Calculated properties

Vacancy-mediated O self-diffusion in Sr₂PdZrO₆ (P2₁/c, monoclinic) (ion charge: -2, path: the easiest that leads in all three directions) was studied in r2SCAN on a learned potential's paths, where its migration energy for three-dimensional diffusion equals 1.08 eV. a HfSiSe(001) slab (P4/nmm, tetragonal) (Se-terminated, with Hf beneath) was studied in r2SCAN, where its displacement of surface selenium atoms away from the middle of the slab equals 0.03 Å. Within HSE06, a Ca₄PtO₆(101̄1) slab (R3̄c, rhombohedral) (O-terminated, with 2 Ca beneath, from the bulk band edges) is found to have an electron affinity (EA) of 0.22 eV. Within r2SCAN, an ordered Sn₀.₇₅Ge₀.₂₅(100) slab (P4̄m2, tetragonal) (terminated by a half layer of SnGe, with 2 Sn beneath) is found to have an E_surf of 0.85 J/m2. Within r2SCAN with HSE06 band edges, the Agᵢ defect in AgCu₂PS₄ (I4̄2m, tetragonal) (remark: further charges may be stable) is found to have an ε(−/+) − E_v of 1.82 eV and an E_c − ε(−/+) of 0.71 eV. a BaPtGa₂(001) slab (Cmcm, orthorhombic) (Ga-terminated, with BaPt beneath) was studied in r2SCAN, where its displacement of surface gallium atoms away from the middle of the slab equals -0.30 Å. The Sr_Rb defect in RbHSO₄ (Pc, monoclinic) (position 2a, x/a = 0.25, y/b = 0.42, z/c = 0.33) was studied in r2SCAN with HSE06 band edges (remark: further charges may be stable), where its ZPL (h⁺ capture at q = 0) equals 4.24 eV, its Franck–Condon shift for hole capture at charge 0 equals 3.79 eV, its avg. phonon energy (h⁺ capture at q = 0) equals 60 meV, its lower bound on the Huang–Rhys factor S for hole capture in charge state 0 equals 63.1 and its crossing-point barrier for nonradiative multiphonon hole capture by the center in charge state 0 equals 0.01 eV. The N_O defect in CaTi₂O₅ (Pbam, orthorhombic) (4h position, fractional coordinates 0.16, 0.07, 0.5) was studied in r2SCAN with HSE06 band edges (remark: further charges may be stable), where its FWHM at room temperature of the luminescence from electron capture by a centre of charge 0 equals 0.67 eV. Si on Hf's site next to a vacancy of Hf in HfO2 (Pca21) was studied in HSE06 (remark: the host may rearrange around Si_Hf–v_Hf(0); v_Hf(0) can rearrange into a lower defect; the host may rearrange around v_Hf(0); v_Hf can rearrange into a lower defect), where its pair binding energy (Fermi level at the host's own trapped hole's level, isolated defects minus complex) equals 0.61 eV and its pair binding energy (neutral pair from neutral constituents, isolated defects minus complex) equals 1.28 eV. Within HSE06, an orthorhombic Cu₂CdGeS₄(120) slab (Ge-terminated, with CuS beneath, from the bulk band edges) is found to have an electron affinity (EA) of 4.17 eV. Within r2SCAN with HSE06 band edges, SrGa2O4 (P21/c) (remark: only lower bounds) is found to have a depth of the n-type pinning level below E_C of -0.50 eV. an ordered CdTe₀.₇₅Se₀.₂₅(210) slab (P4̄3m, cubic) (terminated by a half layer of TeSe, with Cd beneath) was studied in r2SCAN+rVV10, where its E_surf equals 0.57 J/m2. Within r2SCAN, an AgBS₂(103) slab (I4̄2d, tetragonal) (S-terminated, with B beneath, from the bulk band edges) is found to have an electron affinity (EA) of 3.83 eV. an Y₂MoCrSi₂C(100) slab (Cm, monoclinic) (Y-terminated, with C beneath) was studied in r2SCAN, where its workfunction equals 2.33 eV. Within HSE06, Mo on W's site next to a vacancy of S in 2H-WS2 (P63/mmc) is found to have a pair binding energy (Fermi energy at the valence band edge, isolated defects minus complex) of 0.00 eV, a pair binding energy (Fermi energy at mid-gap, isolated defects minus complex) of 0.00 eV, a pair binding energy (Fermi energy at the conduction band edge, isolated defects minus complex) of 0.22 eV and a pair binding energy (neutral pair from neutral constituents, isolated defects minus complex) of 0.00 eV. an ordered GaSb₀.₇₅As₀.₂₅(100) slab (P4̄3m, cubic) (terminated by a half layer of SbAs, with 2 Ga beneath, from the bulk band edges) was studied in r2SCAN+rVV10, where its ionisation energy equals 4.78 eV.